Computed values

CsAcMnSe3 (Cmcm) by r²SCAN+rVV10 -> nearest neighbours (Mn–Se) 2.50 Å, nearest neighbours (Ac–Se) 3.10 Å, nearest neighbours (Cs–Se) 3.68 Å
Bi2Si2O7 (C2/m, No. 12) by r²SCAN -> mean Bader basin volume (Bi) 18.6 Å³, mean Bader basin volume (Si) 2.8 Å³, mean Bader basin volume (O) 15.7 Å³
SrSnF4 (P4/nmm) by r²SCAN+rVV10 -> elastic constant (C11) 119 GPa, elastic constant (C12) -6.1 GPa, elastic constant (C13) 25.4 GPa, elastic constant (C33) 36.2 GPa, elastic constant (C44) 10.1 GPa, elastic constant (C66) 14.5 GPa
Ag2SiS3 (C2/c, No. 15) by r²SCAN -> electrons per atom (filled shells, Ag 4d) 9.8, band centre from the valence band top (filled shells, Ag 4d) -3.57 eV, electrons per atom (filled shells, Si 3p) 2.2, electrons per atom (filled shells, S 3p) 4.7, band centre from the valence band top (filled shells, S 3p) -3.49 eV